Simulation summary

1. clean (0001) surface of ruthenium, reaction Ru(EtCp)2 → C14H17Ru* + H* (by C-H scission; Ru(EtCp)2 = bis(ethylcyclopentadienyl)ruthenium) at a full inhibitor layer of butanethiol (bound by BuSH → C4H9S* + ½ H2; 5.7 per nm²), less one molecule per cell,, 1.57 nm² surface unit cell, gas-phase pressure of 10 Pa: transition-state theory on rev-vdW-DF2//r²SCAN+rVV10 (remark: not checked against measurements; an unconfirmed saddle; with estimated vibrations) E$_{a}$(from adsorbed state, 250 °C) in the Arrhenius rate law 0.85 eV, base-10 logarithm of the unimolecular rate constant from the adsorbed state in s⁻¹ at 250 °C 4.7, log10 k$_{r}$ (reverse reaction, k$_{r}$ in s⁻¹) at 250 °C 9.1, log10 of the reaction probability at 250 °C -8.8
2. SiH2F2 adsorbed on Ru/Si-terminated CsCl-type RuSi(110): RPBE//rev-vdW-DF2 (remark: the same calculation in rev-vdW-DF2 missed its lab check; some starts fell apart, so it may be short-lived) E$_{ad}$ (negative = bound) -0.94 eV, E$_{f}$ [HF(g)/SiH$_{4}$(g)/H$_{2}$(g) reference] -3.16 eV
3. CuNi$_{2}$Sb [Fm-3m, No. 225], structure optimized with r2SCAN: LAK (remark: the lattice has imaginary phonons at 295 K in one or more functionals) v$_{F}$ (Fermi-surface average) 7.08 ×10⁵ m/s
4. MeNHNH2 adsorbed on α-cristobalite SiO2(101) with 4.9 single silanols per nm², adsorbed as the whole molecule, 0.61 per square nanometre: HSE06-D3//r²SCAN+rVV10 (remark: the same calculation in r2SCAN+rVV10 missed its lab check) energy of adsorption, negative when adsorption is favorable -1.00 eV
5. neutral Sc atom interacting with a neutral Lu atom in vacuum, lowest electronic state found, relative to the separated-atom limit: scalar-relativistic r²SCAN (remark: not checked against measurements) interatomic potential at 0.7 Å 599.0 eV, interatomic potential at 0.8 Å 353.6 eV, interatomic potential at 0.9 Å 213.1 eV, interatomic potential at 1 Å 131.8 eV, interatomic potential at 1.1 Å 83.83 eV, interatomic potential at 1.2 Å 53.90 eV
6. clean (110) surface of tungsten, reaction HfCp(OMe)3 → C8H13HfO3* + H* (by C-H scission; HfCp(OMe)3 = (cyclopentadienyl)trimethoxohafnium) at a full inhibitor layer of (dimethylamino)trimethylsilane (bound by SiMe3(NMe2) → SiC5H14N* + ½ H2; 2.0 per nm²), less one molecule per cell,, 1.48 nm² surface unit cell, gas-phase pressure of 10 Pa: transition-state theory on r²SCAN+rVV10 (remark: not checked against measurements; other bonds change too; with estimated vibrations) log10 of the site-normalized net reaction rate in s⁻¹ at 150 °C, with competing channels neglected 4.0, log10 of the site-normalized net reaction rate in s⁻¹ at 250 °C, with competing channels neglected 4.1, log10 of the site-normalized net reaction rate in s⁻¹ at 350 °C, with competing channels neglected 4.1
7. CH$_{3}$CH(CH$_{3}$)CH$_{3}$(ads) → CH$_{3}$C(CH$_{3}$)CH$_{3}$(ads) + H(ads) on ε-TaN(10-11) (N termination): RPBE//rev-vdW-DF2 reaction barrier measured from the adsorbed reactant 0.92 eV, saddle-point energy with respect to the gaseous reactant 0.95 eV
8. N at the (114)[1-10] Σ9 STGB of bcc Mo, interstitial segregant, 2.37 atoms/nm² of boundary: r²SCAN + Landauer transport (remark: this method missed its lab check on pure metals' clean boundaries) ΔRA relative to the clean boundary 0.078 fΩ m², areal resistance 0.968 fΩ m², mean reflection coefficient for electrons 54.3 %, G/A (Landauer) 0.5612 ×10¹⁵ S/m²
9. amorphous InGaZnO4 (cooled at 3 K/ps), O atom (neighbours In at 2.05 Å (which has 6 O), In at 2.06 Å (6 O), In at 2.34 Å (6 O)), defect-free, quenched sample 4, 1 eV broadening, energy scale calibrated to ZnO's measured peak: r²SCAN with half a core hole (remark: not checked against measurements; a learned potential made the glass) cross section at the 1st of 2 maxima in the O K-edge NEXAFS spectrum 1.16 Mb, O K-edge XAS intensity at the top of peak 2 of 2 (as a cross section) 0.86 Mb
10. the second transition state in the aqueous oxidation of the Si-Si bond of Si(OH)3-SiH3 (a cluster model of silicon) by H2O2, 4 further explicit waters, etchant at 1 mol/L, multistep oxidation; at this point: Si-O forms, Si-Si breaks, O-O breaks and 2 H transfers: ωB97M-V/SMD//B3LYP-D4 bond order (Wiberg) of the Si–Si linkage to the departing fragment 0.65, q$_{IAO}$(central Si) 1.62 e, IAO atomic charge on the departing Si atom 0.29 e
11. the reaction Co(C2H5)Cl* → CoCl* + C2H5* on Co(0001): harmonic transition-state theory on optB88-vdW//rev-vdW-DF2 (remark: the same calculation in rev-vdW-DF2 missed its lab check on barriers) log₁₀ of the forward rate constant k$_{f}$ (s⁻¹) at 200 °C 7.6, log₁₀ of the forward rate constant k$_{f}$ (s⁻¹) at 300 °C 8.6, log₁₀ of the forward rate constant k$_{f}$ (s⁻¹) at 400 °C 9.2, log10 of the backward rate constant in site⁻¹ s⁻¹ at 300 °C and unit coverages 10.6
12. Si$_{36}$O$_{75}$H$_{6}$ model of amorphous SiO$_{2}$ with a 1:6 OH-to-Si ratio, one CO molecule: PBE0-D3(BJ) on r²SCAN+rVV10 geometries (remark: not checked against measurements; the glass is a bond-switching model; in some cells one of the path's saddles is unconfirmed, so the barrier may be too low, or what the saddle joins is unconfirmed, or the top is approximate, as no saddle converged) median permeation barrier over 5 cells (highest point on the lowest-barrier path through the glass, relative to the free gas) 0.65 eV, overall diffusion barrier along the optimal minimum-energy path (MEP) through the glass, referenced to the lowest-energy site (5-cell median) 0.96 eV